Task: estimate the ωB97M-V/C-PCM//B3LYP-D4 result for the aqueous oxidation of the Si-Ge bond of Si(OH)-Ge at a corner of a ten-atom cage cut from silicon and capped with H, as on a (111) face, with Si elsewhere (a cluster model of SiGe) by peracetic acid (3 further explicit waters, etchant at 1 mol/L, multistep oxidation) (remark: this method missed its lab check).
Answer: ΔG of the reactant complex vs. separated reactants (25 °C) 25.4 kJ/mol, ΔG‡(TS1) vs. separated reactants (Si–O formation + H transfer, 25 °C) 80.4 kJ/mol, relative Gibbs energy of the intermediate adduct (25 °C, separated reactants taken as zero) 74.2 kJ/mol, G_rel of TS2 (Ge–O formation, Si–Ge and O–O scission, 25 °C, zero at isolated reactants) 94.6 kJ/mol and Gibbs free energy of the product complex relative to the separated reactants at 25 °C -408.8 kJ/mol

Task: estimate the LC-ωPBE-D3(BJ)/SMD//B3LYP-D4 result for the aqueous cleavage of the Si-Ge bond of Si(OH)-Ge at a corner of a ten-atom cage cut from silicon and capped with H, as on a (111) face, with Si elsewhere (a cluster model of SiGe) by OH⁻ (3 further explicit waters, etchant at 1 mol/L, direct path with no adduct) (remark: this method missed its lab check).
Answer: ΔG of the reactant complex vs. separated reactants (25 °C) -13.7 kJ/mol, relative free energy of the first TS at 25 °C (Si–O formation, Si–Ge rupture and H transfer, separated reactants taken as zero) 51.5 kJ/mol, intermediate free energy referenced to the free reactants (bond broken, entering group bonded to the centre, 25 °C) 7.0 kJ/mol, ΔG‡(TS2, H transfer) measured from the separated reactants at 25 °C 24.3 kJ/mol and Gibbs free energy of the product complex relative to the separated reactants at 25 °C -52.6 kJ/mol

Q: What does ωB97M-V/C-PCM//B3LYP-D4 give for the aqueous oxidation of the Ge-Si bond of Ge(SiH3)2(OH)-SiH3 (a cluster model of SiGe) by H2O2 with HF (3 further explicit waters, etchant at 1 mol/L, its parts already together, multistep oxidation) (remark: this method missed its lab check)?
A: The ΔG of the reactant complex vs. separated reactants (25 °C) is 19.6 kJ/mol, the ΔG of TS1 for Si-F bond formation at 25 °C with respect to the separate reactants is 71.9 kJ/mol, the ΔG for forming the first intermediate from the separated reactants at 25 °C, prior to bond cleavage is 48.1 kJ/mol, the Gibbs free energy of TS2 (Ge–Si bond cleavage) relative to the separated reactants at 25 °C is 66.9 kJ/mol, the relative Gibbs free energy of intermediate 2 at 25 °C (bond broken and not replaced, separated reactants = 0) is 22.1 kJ/mol and the Gibbs energy of the third transition state relative to the separated reactants (Ge-O forms, O-O breaks and 3 H transfers, 25 °C) is 71.5 kJ/mol.

Q: What does LC-ωPBE-D3(BJ)/SMD//B3LYP-D4 give for the aqueous cleavage of the Si-O bond of SiF-O at a bridgehead of the cage Si(OSiH2O)3SiH (a cluster model of SiO2) by H3PO4 (3 further explicit waters, etchant at 1 mol/L, associative path) (remark: this method missed its lab check)?
A: The ΔG of the reactant complex vs. separated reactants (25 °C) is 31.0 kJ/mol, the ΔG of TS1 for Si-O bond formation at 25 °C with respect to the separate reactants is 58.7 kJ/mol, the relative Gibbs energy of the intermediate adduct (25 °C, separated reactants taken as zero) is 45.1 kJ/mol, the ΔG‡ of the second TS (Si–O scission with H transfer, 25 °C) measured from the separated reactants is 55.1 kJ/mol and the Gibbs free energy of the product complex relative to the separated reactants at 25 °C is 14.4 kJ/mol.

Q: What does PBE0-D3(BJ)/SMD//B3LYP-D4 give for the Si-Si bond of the SiGe cluster model Si(OH)3-Si(SiH3)2GeH3 undergoing oxidation by peroxyacetic acid in aqueous solution (3 further explicit waters, etchant at 1 mol/L, multistep oxidation) (remark: this method missed its lab check)?
A: The ΔG of the reactant complex vs. separated reactants (25 °C) is 5.6 kJ/mol, the ΔG‡(TS1) vs. separated reactants (Si–O formation + H transfer, 25 °C) is 68.7 kJ/mol, the Gibbs energy change from the separated reactants to the first intermediate (adduct) at 25 °C is 56.7 kJ/mol, the free energy of intermediate 2 (an adduct) with respect to the isolated reactants at 25 °C is 42.7 kJ/mol, the Gibbs free energy of TS3 relative to separated reactants, Si-O formation with Si-Si and O-O cleavage and H transfer, at 25 °C is 55.0 kJ/mol and the Gibbs free energy of the product complex relative to the separated reactants at 25 °C is -484.8 kJ/mol.

Q: What does PBE0-D3(BJ)/SMD//B3LYP-D4 give for neutral Zr–O bond hydrolysis in Zr(OH)3–OZr(OH)3 (ZrO2 cluster model) in water (1 further explicit water, in pure water, hydrolysis) (remark: this method missed its lab check; includes the metal's uptake of water; the metal may hold too few waters; forms with a further bridge, which can be much lower, were left out)?
A: The ΔG of the reactant complex vs. separated reactants (25 °C) is -21.0 kJ/mol, the ΔG(separated reactants → TS) at 25 °C for Zr–O rupture is 25.0 kJ/mol and the Gibbs free energy of the product complex relative to the separated reactants at 25 °C is 18.8 kJ/mol.

Task: estimate the PBE0-D3(BJ)/SMD//B3LYP-D4 result for wet-chemical scission of the organosilicate low-k model compound Si(CH3)2(OH)–OSiH3 at its Si–O bond by HF2⁻ plus NH4⁺ in aqueous medium (3 further explicit waters, etchant at 1 mol/L, its parts already together, associative path) (remark: this method missed its lab check).
Answer: ΔG of the reactant complex vs. separated reactants (25 °C) 17.6 kJ/mol, ΔG of TS1 for Si-F bond formation at 25 °C with respect to the separate reactants 75.2 kJ/mol, relative Gibbs energy of the intermediate adduct (25 °C, separated reactants taken as zero) 67.9 kJ/mol and Gibbs free energy of the product complex relative to the separated reactants at 25 °C 20.1 kJ/mol

Q: What does r²SCAN-D4/SMD//B3LYP-D4 give for the aqueous oxidation of the Si-P bond of Si(OH)3-PH2 (a cluster model of phosphorus-doped silicon) by HO2⁻ (3 further explicit waters, etchant at 1 mol/L, multistep oxidation) (remark: this method missed its lab check)?
A: The ΔG of the reactant complex vs. separated reactants (25 °C) is -24.7 kJ/mol, the ΔG of TS1 for Si-O bond formation at 25 °C with respect to the separate reactants is 16.2 kJ/mol, the Gibbs energy change from the separated reactants to the first intermediate (adduct) at 25 °C is -0.8 kJ/mol, the Gibbs free energy of TS2 (Si–P bond cleavage) relative to the separated reactants at 25 °C is 17.6 kJ/mol, the Gibbs free energy of the second intermediate (bond cleaved, new group on the central atom) relative to the separated reactants at 25 °C is -22.7 kJ/mol and the relative Gibbs free energy G_rel of TS3 versus separated reactants, P-O formation and O-O bond breaking, 25 °C is -8.5 kJ/mol.

Q: What does LC-ωPBE-D3(BJ)/SMD//B3LYP-D4 give for the aqueous cleavage of the Mo-O bond of MoO2(OH)-OMoO2OH (a cluster model of MoO3) by HF2⁻ (3 further explicit waters, etchant at 1 mol/L, a path on which the metal first binds the new group) (remark: this method missed its lab check; includes the metal's uptake of water; the metal may hold too few waters; forms with a further bridge, which can be much lower, were left out)?
A: The ΔG of the reactant complex vs. separated reactants (25 °C) is -13.3 kJ/mol, the Gibbs free energy of the first intermediate (bond intact, new non-water ligand on the metal) relative to the separated reactants at 25 °C is -23.5 kJ/mol and the G_rel of the 3rd TS (Mo-O bond-breaking step, T = 25 °C, zero at isolated reactants) is -12.0 kJ/mol.

Q: What does r²SCAN-D4/SMD//B3LYP-D4 give for the breaking of the Si-N bond in a cluster model of SiBN, SiF3-NHBH2, on reaction with H3PO4 in the aqueous phase (3 further explicit waters, etchant at 1 mol/L, associative path) (remark: this method missed its lab check)?
A: The ΔG of the reactant complex vs. separated reactants (25 °C) is 21.8 kJ/mol, the ΔG of TS1 for Si-O bond formation at 25 °C with respect to the separate reactants is 26.6 kJ/mol, the Gibbs energy change from the separated reactants to the first intermediate (adduct) at 25 °C is 6.0 kJ/mol, the ΔG‡(TS2, H transfer) measured from the separated reactants at 25 °C is 50.1 kJ/mol, the free energy of intermediate 2 (an adduct) with respect to the isolated reactants at 25 °C is 27.5 kJ/mol and the Gibbs free energy of the product complex relative to the separated reactants at 25 °C is -29.4 kJ/mol.

Task: estimate the ωB97M-V/SMD//B3LYP-D4 result for aqueous H3PO4 attack breaking the Si-O bond at Si(CH3)2-O in the low-κ organosilicate ring model Si(CH3)2O(SiH2O) (3 further explicit waters, etchant at 1 mol/L, associative path) (remark: this method missed its lab check).
Answer: ΔG of the reactant complex vs. separated reactants (25 °C) 28.5 kJ/mol, ΔG of TS1 for Si-O bond formation at 25 °C with respect to the separate reactants 32.8 kJ/mol, Gibbs energy change from the separated reactants to the first intermediate (adduct) at 25 °C 29.7 kJ/mol, free energy of intermediate 2 (an adduct) with respect to the isolated reactants at 25 °C 47.1 kJ/mol, G_rel of the 3rd TS (Si-O bond-breaking step, T = 25 °C, zero at isolated reactants) 53.3 kJ/mol and Gibbs free energy of the product complex relative to the separated reactants at 25 °C -84.2 kJ/mol

Task: estimate the PBE0-D3(BJ)/SMD//B3LYP-D4 result for the oxidation by aqueous H2O2 of the Si–Si bond in silicon modeled as a Si(SiH3)(OH)2–SiH3 cluster (4 further explicit waters, etchant at 1 mol/L, multistep oxidation) (remark: this method missed its lab check).
Answer: ΔG of the reactant complex vs. separated reactants (25 °C) 10.2 kJ/mol, relative Gibbs energy of the intermediate adduct (25 °C, separated reactants taken as zero) 70.5 kJ/mol, TS2 free energy relative to the sum of the isolated reactants (Si-O forms as Si-Si and O-O break with H transfer, T = 25 °C) 75.5 kJ/mol and Gibbs free energy of the product complex relative to the separated reactants at 25 °C -514.8 kJ/mol

Task: estimate the LC-ωPBE-D3(BJ)/SMD//B3LYP-D4 result for the aqueous cleavage of the Ge-H bond of GeH(SiH3)2-H (a cluster model of SiGe) by water (helped by H3PO4) (3 further explicit waters, etchant at 1 mol/L, direct path with no adduct) (remark: this method missed its lab check).
Answer: ΔG of the reactant complex vs. separated reactants (25 °C) 29.8 kJ/mol, Gibbs energy of activation Δ‡G from separated reactants (germanium–oxygen bond formation, germanium–hydrogen bond cleavage and hydrogen transfer, T = 25 °C) 151.8 kJ/mol and Gibbs free energy of the product complex relative to the separated reactants at 25 °C 37.1 kJ/mol

Task: estimate the ωB97M-V/C-PCM//B3LYP-D4 result for the aqueous cleavage of the Ge-O bond of Ge(OGeH3)2(OH)-OGeH3 (a cluster model of GeO2) by acid hydrolysis with H3O⁺ (3 further explicit waters, etchant at 1 mol/L, associative path) (remark: this method missed its lab check; probably too high, as the hydronium must stay beside the bond).
Answer: ΔG of the reactant complex vs. separated reactants (25 °C) 37.9 kJ/mol, ΔG‡(TS1) vs. separated reactants (Ge–O formation + H transfer, 25 °C) 37.0 kJ/mol, Gibbs energy change from the separated reactants to the first intermediate (adduct) at 25 °C 33.8 kJ/mol, free energy of intermediate 2 (an adduct) with respect to the isolated reactants at 25 °C 40.5 kJ/mol, relative Gibbs energy of intermediate 3 (adduct, 25 °C, separated reactants = 0) 52.1 kJ/mol and Gibbs free energy change from the separated reactants to the fourth intermediate (an adduct) at 25 °C 45.2 kJ/mol

Q: What does DLPNO-CCSD(T)/CBS//B3LYP-D4 plus ωB97M-V/SMD solvation give for aqueous Si–Si hydrolysis of the silicon model cluster Si(SiH3)F2–SiH3 (1 further explicit water, in pure water, direct path with no adduct) (remark: this method missed its lab check)?
A: The ΔG of the reactant complex vs. separated reactants (25 °C) is 22.9 kJ/mol, the TS ΔG relative to infinitely separated reactants, Si-O bond formation, Si-Si bond cleavage and H transfer, 25 °C is 121.4 kJ/mol and the Gibbs free energy of the product complex relative to the separated reactants at 25 °C is -99.7 kJ/mol.

Q: What does r²SCAN-D4/SMD//B3LYP-D4 give for the aqueous cleavage of the Si-N bond of Si(OSi(OH)3)(OH)2-NHSiH3 (a cluster model of nitride with silica on it) by HF2⁻ with NH4⁺ (3 further explicit waters, etchant at 1 mol/L, its parts already together, associative path) (remark: this method missed its lab check)?
A: The ΔG of the reactant complex vs. separated reactants (25 °C) is 0.5 kJ/mol, the ΔG of TS1 for Si-F bond formation at 25 °C with respect to the separate reactants is 31.2 kJ/mol, the relative Gibbs energy of the intermediate adduct (25 °C, separated reactants taken as zero) is -14.5 kJ/mol, the Gibbs free energy of TS2 (Si–N bond cleavage) relative to the separated reactants at 25 °C is -13.2 kJ/mol and the Gibbs free energy of the product complex relative to the separated reactants at 25 °C is -51.2 kJ/mol.

Q: What does ωB97M-V/C-PCM//B3LYP-D4 give for the aqueous oxidation of the Ge-Ge bond of GeH(GeH3)2-GeH3 (a cluster model of germanium) by H2SO5 (3 further explicit waters, etchant at 1 mol/L, its parts already together, one-step oxidation) (remark: this method missed its lab check)?
A: The ΔG of the reactant complex vs. separated reactants (25 °C) is 38.9 kJ/mol and the Gibbs free energy of the product complex relative to the separated reactants at 25 °C is -338.6 kJ/mol.

Q: What does LC-ωPBE-D3(BJ)/SMD//B3LYP-D4 give for Si nitride Si-N bond cleavage by H2PO4⁻ (Si(NH2)(OH)2-N(SiH3)2 cluster, aqueous phase) (3 further explicit waters, etchant at 1 mol/L, associative path) (remark: this method missed its lab check)?
A: The ΔG of the reactant complex vs. separated reactants (25 °C) is 5.3 kJ/mol, the ΔG of TS1 for Si-O bond formation at 25 °C with respect to the separate reactants is 22.0 kJ/mol, the Gibbs energy change from the separated reactants to the first intermediate (adduct) at 25 °C is -21.2 kJ/mol, the ΔG‡(TS2, H transfer) measured from the separated reactants at 25 °C is 11.3 kJ/mol, the free energy of intermediate 2 (an adduct) with respect to the isolated reactants at 25 °C is 10.2 kJ/mol and the G_rel of the 3rd TS (Si-N bond-breaking step, T = 25 °C, zero at isolated reactants) is 20.5 kJ/mol.

Q: What does ωB97M-V/SMD//B3LYP-D4 give for the aqueous etch step in which the Si-O bond of the Hf-silicate cluster SiF3-OHf(OH)3 is acid-hydrolyzed with H3O⁺ (3 further explicit waters, etchant at 1 mol/L, associative path) (remark: this method missed its lab check; includes the metal's uptake of water; the metal may hold too few waters; forms with a further bridge, which can be much lower, were left out)?
A: The ΔG of the reactant complex vs. separated reactants (25 °C) is -56.4 kJ/mol, the ΔG‡(TS1) vs. separated reactants (Si–O formation + H transfer, 25 °C) is -35.8 kJ/mol, the Gibbs energy change from the separated reactants to the first intermediate (adduct) at 25 °C is -49.3 kJ/mol, the free energy of the second transition state (2 hydrogen transfers) with respect to the isolated reactants at 25 °C is -10.8 kJ/mol, the free energy of intermediate 2 (an adduct) with respect to the isolated reactants at 25 °C is -35.9 kJ/mol and the G_rel of the 3rd TS (Si-O bond-breaking step, T = 25 °C, zero at isolated reactants) is -20.0 kJ/mol.

Task: estimate the LC-ωPBE-D3(BJ)/SMD//B3LYP-D4 result for the aqueous cleavage of the Si-Ge bond of Si(OH)2-Ge on an edge of a ten-atom cage cut from silicon and capped with H, as on a (100) face, with Si elsewhere (a cluster model of SiGe) by HF (3 further explicit waters, etchant at 1 mol/L, associative path) (remark: this method missed its lab check).
Answer: ΔG of the reactant complex vs. separated reactants (25 °C) 17.4 kJ/mol, ΔG‡(TS1) vs. separated reactants (Si–F formation + H transfer, 25 °C) 57.5 kJ/mol, Gibbs energy change from the separated reactants to the first intermediate (adduct) at 25 °C 59.1 kJ/mol, Gibbs free energy of the second intermediate (bond cleaved, new group on the central atom) relative to the separated reactants at 25 °C 54.2 kJ/mol, ΔG‡ of TS3 (step with 2 H transfers) with respect to the separated reactants at 25 °C 57.7 kJ/mol and Gibbs free energy of the product complex relative to the separated reactants at 25 °C -63.7 kJ/mol

Task: estimate the r²SCAN-D4/SMD//B3LYP-D4 result for NH3-assisted hydrolysis of the Si–N bond in the silicon nitride cluster model Si(NH2)2F-N(SiH3)2 in aqueous solution (3 further explicit waters, etchant at 1 mol/L, associative path) (remark: this method missed its lab check).
Answer: ΔG of the reactant complex vs. separated reactants (25 °C) 24.9 kJ/mol, ΔG of TS1 for Si-O bond formation at 25 °C with respect to the separate reactants 42.8 kJ/mol, Gibbs energy change from the separated reactants to the first intermediate (adduct) at 25 °C 27.2 kJ/mol, free energy of intermediate 2 (an adduct) with respect to the isolated reactants at 25 °C 15.8 kJ/mol, relative Gibbs energy of intermediate 3 (adduct, 25 °C, separated reactants = 0) -16.3 kJ/mol and Gibbs free energy change from the separated reactants to the fourth intermediate (an adduct) at 25 °C 20.2 kJ/mol

Q: What does PBE0-D3(BJ)/SMD//B3LYP-D4 give for Si-C scission of SiF3-CH2OH by undissociated HF in water, modelling a low-k film before or after plasma exposure (3 further explicit waters, etchant at 1 mol/L, associative path) (remark: this method missed its lab check)?
A: The ΔG of the reactant complex vs. separated reactants (25 °C) is 20.3 kJ/mol, the ΔG(separated reactants → TS1) for Si-F formation with 2 H transfers at 25 °C is 30.0 kJ/mol, the relative Gibbs energy of the intermediate adduct (25 °C, separated reactants taken as zero) is -3.7 kJ/mol, the Gibbs energy of the second transition state relative to the separated reactants (Si-O forms, Si-C breaks and 3 H transfers, 25 °C) is 117.0 kJ/mol and the Gibbs free energy of the product complex relative to the separated reactants at 25 °C is -104.9 kJ/mol.

Task: estimate the r²SCAN-D4/SMD//B3LYP-D4 result for the aqueous cleavage of the Ge-O bond of Ge(OH)3-OGe(OH)3 (a cluster model of GeO2) by oxalic acid (3 further explicit waters, etchant at 1 mol/L, associative path) (remark: this method missed its lab check).
Answer: ΔG of the reactant complex vs. separated reactants (25 °C) 11.1 kJ/mol, ΔG of TS1 for Ge-O bond formation at 25 °C with respect to the separate reactants 43.1 kJ/mol, Gibbs energy change from the separated reactants to the first intermediate (adduct) at 25 °C 22.7 kJ/mol, free energy of intermediate 2 (an adduct) with respect to the isolated reactants at 25 °C 12.3 kJ/mol, free energy of the third transition state (Ge–O bond forming, hydrogen transfer) with respect to the isolated reactants at 25 °C 29.8 kJ/mol and relative Gibbs energy of intermediate 3 (adduct, 25 °C, separated reactants = 0) -10.4 kJ/mol

Task: estimate the r²SCAN-D4/SMD//B3LYP-D4 result for H3PO4-induced rupture of the Zn–O bond of Zn(OH)(H2O)2–OZn(OH)(H2O)2 in aqueous medium (cluster representing an oxide of In, Ga, Zn or Sn, like IGZO or ITO) (3 further explicit waters, etchant at 1 mol/L, a path on which the metal first binds the new group) (remark: this method missed its lab check; includes the metal's uptake of water; the metal may hold too few waters; forms with a further bridge, which can be much lower, were left out).
Answer: ΔG of the reactant complex vs. separated reactants (25 °C) -76.1 kJ/mol

Q: What does PBE0-D3(BJ)/SMD//B3LYP-D4 give for the H3O⁺-assisted cleavage of the Si–N bond of Si(OH)3-N(SiH3)2 (a Si3N4 model cluster) by H3PO4 in water (3 further explicit waters, etchant at 1 mol/L, its parts already together, associative path) (remark: this method missed its lab check)?
A: The ΔG of the reactant complex vs. separated reactants (25 °C) is 14.9 kJ/mol, the ΔG of TS1 for Si-O bond formation at 25 °C with respect to the separate reactants is 62.9 kJ/mol, the relative Gibbs energy of the intermediate adduct (25 °C, separated reactants taken as zero) is 31.2 kJ/mol, the Gibbs free energy of TS2 (Si–N bond cleavage) relative to the separated reactants at 25 °C is 40.5 kJ/mol and the Gibbs free energy of the product complex relative to the separated reactants at 25 °C is -16.7 kJ/mol.

Q: What does ωB97M-V/C-PCM//B3LYP-D4 give for Si-O bond breaking in SiH(CH3)2-OSiH3 by water attack in aqueous solution, as a cluster model of a silylated oxide or low-k film (3 further explicit waters, in pure water, direct path with no adduct) (remark: this method missed its lab check)?
A: The ΔG of the reactant complex vs. separated reactants (25 °C) is 33.2 kJ/mol, the Gibbs free energy of the transition state (Si–O formation, Si–O cleavage and 4 H transfers) relative to the separated reactants at 25 °C is 128.1 kJ/mol and the Gibbs free energy of the product complex relative to the separated reactants at 25 °C is 31.7 kJ/mol.

Q: What does r²SCAN-D4/SMD//B3LYP-D4 give for aqueous Si–Si hydrolysis of the silicon model cluster SiH2(SiH3)–SiH3 (2 further explicit waters, in pure water, direct path with no adduct) (remark: this method missed its lab check)?
A: The ΔG of the reactant complex vs. separated reactants (25 °C) is 23.3 kJ/mol, the TS ΔG relative to infinitely separated reactants, Si-O bond formation, Si-Si bond cleavage and H transfer, 25 °C is 142.7 kJ/mol and the Gibbs free energy of the product complex relative to the separated reactants at 25 °C is -37.8 kJ/mol.

Task: estimate the r²SCAN-D4/SMD//B3LYP-D4 result for the reaction in which H2SO5 in water oxidizes the silicon–germanium bond of the SiGe model cluster Si(GeH3)3-GeH3 (3 further explicit waters, etchant at 1 mol/L, its parts already together, one-step oxidation) (remark: this method missed its lab check).
Answer: ΔG of the reactant complex vs. separated reactants (25 °C) 34.9 kJ/mol, transition-state Gibbs free energy relative to separated reactants, Si-O and Ge-O formation, Si-Ge and O-O cleavage and 2 H transfers at 25 °C 85.8 kJ/mol and Gibbs free energy of the product complex relative to the separated reactants at 25 °C -373.9 kJ/mol

Q: What does ωB97M-V/SMD//B3LYP-D4 give for Sn–O bond cleavage in Sn(OH)2F-OSn(OH)3 (a cluster model of SnO2) by H2O2 in aqueous solution with the reagent's O–O bond left intact (3 further explicit waters, etchant at 1 mol/L, a path on which the metal first binds the new group) (remark: this method missed its lab check; includes the metal's uptake of water; the metal may hold too few waters; forms with a further bridge, which can be much lower, were left out)?
A: The ΔG of the reactant complex vs. separated reactants (25 °C) is -86.8 kJ/mol, the ΔG of TS1 for Sn-O bond formation at 25 °C with respect to the separate reactants is -71.1 kJ/mol, the Gibbs free energy of the first intermediate (bond intact, new non-water ligand on the metal) relative to the separated reactants at 25 °C is -97.7 kJ/mol, the ΔG‡(TS2, H transfer) measured from the separated reactants at 25 °C is -72.9 kJ/mol, the ΔG(separated reactants → Int2) at 25 °C, with the bond still intact and a new ligand other than water on the metal is -102.5 kJ/mol and the ΔG(isolated reactants → TS3) at 25 °C with Sn-O bond breaking and H transfer in TS3 is -52.1 kJ/mol.

Task: estimate the LC-ωPBE-D3(BJ)/SMD//B3LYP-D4 result for the aqueous cleavage of the Ge-Ge bond of GeH(OH)2-GeH3 (a cluster model of germanium) by HF with H3O⁺ (3 further explicit waters, etchant at 1 mol/L, its parts already together, associative path) (remark: this method missed its lab check).
Answer: ΔG of the reactant complex vs. separated reactants (25 °C) 9.5 kJ/mol, Gibbs energy change from the separated reactants to the first intermediate (adduct) at 25 °C 72.8 kJ/mol, free energy of the second transition state (Ge–Ge bond breaking) with respect to the isolated reactants at 25 °C 176.8 kJ/mol, Gibbs free energy of the second intermediate (bond cleaved, new group on the central atom) relative to the separated reactants at 25 °C 169.9 kJ/mol, ΔG‡ of TS3 (step with 2 H transfers) with respect to the separated reactants at 25 °C 163.8 kJ/mol and Gibbs free energy of the product complex relative to the separated reactants at 25 °C 7.5 kJ/mol

Task: estimate the LC-ωPBE-D3(BJ)/SMD//B3LYP-D4 result for the aqueous cleavage of the Si-N bond of Si(NH2)2(OH)-NHSiH3 (a cluster model of silicon nitride) by acid hydrolysis with H3O⁺ (4 further explicit waters, etchant at 1 mol/L, associative path) (remark: this method missed its lab check).
Answer: ΔG of the reactant complex vs. separated reactants (25 °C) -23.6 kJ/mol, ΔG of TS1 for Si-O bond formation at 25 °C with respect to the separate reactants -5.5 kJ/mol, Gibbs energy change from the separated reactants to the first intermediate (adduct) at 25 °C -25.9 kJ/mol, free energy of intermediate 2 (an adduct) with respect to the isolated reactants at 25 °C -12.8 kJ/mol, relative Gibbs energy of intermediate 3 (adduct, 25 °C, separated reactants = 0) -72.7 kJ/mol and ΔG‡ of TS4 measured from the separated reactants (Si–O bond-forming step, 25 °C) -20.6 kJ/mol

Task: estimate the ωB97M-V/C-PCM//B3LYP-D4 result for Si–Si bond scission by OH⁻ in water for the silicon model cluster Si(SiH3)2(OH)–SiH3 (6 further explicit waters, etchant at 1 mol/L, associative path) (remark: this method missed its lab check).
Answer: ΔG of the reactant complex vs. separated reactants (25 °C) -17.3 kJ/mol, ΔG‡(TS1) vs. separated reactants (Si–O formation + H transfer, 25 °C) 28.6 kJ/mol, Gibbs energy change from the separated reactants to the first intermediate (adduct) at 25 °C 9.9 kJ/mol, free energy of the second transition state (Si–Si bond breaking) with respect to the isolated reactants at 25 °C 25.5 kJ/mol, Gibbs free energy of the second intermediate (bond cleaved, new group on the central atom) relative to the separated reactants at 25 °C -0.8 kJ/mol and TS3 free energy referenced to the free reactants (H transfer, 25 °C) 2.5 kJ/mol